The reaction MoO2Cl2 → MoO2Cl* + Cl* at a full inhibitor layer of bis(dimethylamino)dimethylsilane (bound by SiMe2(NMe2)2 → SiC6H17N2* + ½ H2; 1.9 per nm²), less one molecule per cell, on bare Ru(0001) surface (supercell area of 1.57 nm²) was studied in r2SCAN+rVV10 (remark: not checked against measurements), where its reaction energy (from the separated reactants to the adsorbed products) equals -4.36 eV.

The reaction [I]* + HfCl4 → Cl* + [I]HfCl3 at a full inhibitor layer of iodoethane (bound by EtI → C2H5* + I*; 2.7 per nm²) on bare Cu(111) surface (supercell area of 1.48 nm²) was studied in r2SCAN+rVV10 (remark: not checked against measurements), where its reaction energy (from the separated reactants to the separated products) equals 1.03 eV.

Within RPBE//rev-vdW-DF2, the reaction Mo(PhMe)2* + O* → Mo(cyclo[C(CH2)CHCHCHCHCH])(PhMe)* + OH* on Mo(110) (remark: this method puts whole depositions too far uphill) is found to have a reaction energy (each species adsorbed separately) of -0.97 eV.

Within r2SCAN+rVV10//rev-vdW-DF2, CH3CH2CH2CH3(ads) → CH3CH2CH2CH2(ads) + H(ads) on Al-terminated γ-TiAl(110) (remark: not checked against measurements; the slab's lower magnetic state isn't used) is found to have a reaction energy (each species adsorbed separately) of 0.22 eV.

Al(CH3)2(a) → Al(CH3)(a) + CH3(a) at the Al-terminated Al3Ti(110) surface was studied in optB88-vdW//rev-vdW-DF2 (remark: this method puts whole depositions too far uphill), where its reaction energy (each species adsorbed separately) equals 0.07 eV.

Within HSE06-D3(BJ)//r2SCAN+rVV10, the etch step *In + *OH + HBr(g) → *In-Br + H2O(g) (HBr turning OH into H2O, with its Br going to In; once the site has reacted with 1 HBr) on bare amorphous InGaZnO4 (1.16 nm² cell) (remark: not checked against measurements; one patch of a glass that a learned potential made; other bonds change too; the reference surface relaxed to a lower form) is found to have a reaction energy (from the separated reactants to the separated products) of -0.46 eV, a reaction energy (from the separated reactants to the adsorbed products, before desorption) of -1.69 eV and a desorption energy of the gaseous product of 1.24 eV.

Within ωB97M-V//r2SCAN+rVV10, the reaction OH* + APTES → C9H22NO3Si* + H2O (APTES = (3-aminopropyl)triethoxysilane) on amorphous SiO2 with 4.1 OH per nm² (1.45 nm² cell) (remark: not checked against measurements; one patch of a glass that a learned potential made; the slab has a lower form) is found to have a reaction energy (from the separated reactants to the adsorbed products) of -1.20 eV, a reaction energy (from the separated reactants to the separated products) of -0.37 eV and a desorption energy of the gaseous product of 0.84 eV.

Within rev-vdW-DF2//r2SCAN+rVV10, the reaction [C6H6N]* + HfI4 → I* + [C6H6N]HfI3 at a full inhibitor layer of aniline (bound by aniline + OH* → C6H6N* + H2O; 4.2 per nm²) on a-HfO2 with an OH site density of 6.7 sites/nm² (supercell area of 1.19 nm²) (remark: not checked against measurements; one patch of a glass that a learned potential made) is found to have a reaction energy (from the separated reactants to the adsorbed products) of -0.25 eV and a reaction energy (from the separated reactants to the separated products) of 0.43 eV.